Calculated properties

bare (100) surface of TiN, ordered monolayer of the phosphonic acid C12H27O3P (R-PO(OH)2 → RPO3* + H2, R = dodecyl) by r2SCAN+rVV10 on rev-vdW-DF2 geometries (remark: this kind of calculation missed its lab check) -> surface density that minimises the energy per adsorbed molecule (3.2, 3.74 and 4.48 compared) 3.20 molecules/nm²
clean W(110), ordered monolayer of the amine C4H11N (R-NH2 → RNH2*, R = butyl) by optB88-vdW on rev-vdW-DF2 geometries (remark: this kind of calculation missed its lab check) -> surface density that minimises the energy per adsorbed molecule (3.54, 4.04 and 4.72 compared) 3.54 molecules/nm²
clean Cu(111), ordered monolayer of the sulfonic acid C10H5F17O3S (R-SO3H → RSO3* + ½ H2, R = 1H,1H,2H,2H-perfluorodecyl) by BEEF-vdW on rev-vdW-DF2 geometries (remark: this kind of calculation missed its lab check) -> surface density that minimises the energy per adsorbed molecule (2.6, 3.04 and 3.64 compared) 3.64 molecules/nm²
bare monoclinic HfO2(-111) substrate, ordered monolayer of the phosphonic acid C11H25O4P (R-PO(OH)2 → RPO3H* + H*, R = 11-hydroxyundecyl, H* on a surface anion) by r2SCAN+rVV10 on rev-vdW-DF2 geometries (remark: this kind of calculation missed its lab check; at one density or more, a proton has passed between the heads, so the equation gives their average form; at one density or more, protons moved, so the layer isn't quite the equation's product) -> coverage Γ with the lowest energy per adsorbed molecule (2.29 or 4.58) 2.29 molecules/nm²
bare monoclinic WO3(001), ordered monolayer of the carboxylic acid C13H26O2 (R-COOH → RCOO* + H*, R = dodecyl, H* on a surface anion) by optB88-vdW on rev-vdW-DF2 geometries (remark: this kind of calculation missed its lab check; at one density or more, protons moved, so the layer isn't quite the equation's product) -> coverage Γ with the lowest energy per adsorbed molecule (1.84 or 3.69) 3.69 molecules/nm²
clean Co(0001), ordered monolayer of the sulfonic acid C8H18O3S (R-SO3H → RSO3* + ½ H2, R = octyl) by r2SCAN+rVV10 on rev-vdW-DF2 geometries (remark: this kind of calculation missed its lab check) -> surface density that minimises the energy per adsorbed molecule (3.17, 3.81 and 4.76 compared) 4.76 molecules/nm²
bare Ag(111), ordered monolayer of the phosphonic acid C8H19O3P (R-PO(OH)2 → RPO3H* + ½ H2, R = octyl) by r2SCAN+rVV10 on rev-vdW-DF2 geometries (remark: this kind of calculation missed its lab check) -> surface density that minimises the energy per adsorbed molecule (3.47, 3.97 and 4.63 compared) 3.97 molecules/nm²
bare (0001)-oriented α-Al2O3 substrate, ordered monolayer of the thiol C10H5F17S (R-SH → RS* + H*, R = 1H,1H,2H,2H-perfluorodecyl, H* on a surface anion) by r2SCAN+rVV10 on rev-vdW-DF2 geometries (remark: this kind of calculation missed its lab check; at one density or more, a surface atom has sunk, which raises the work function, and another form may be as low) -> surface density that minimises the energy per adsorbed molecule (2.04, 2.56 and 3.41 compared) 2.04 molecules/nm²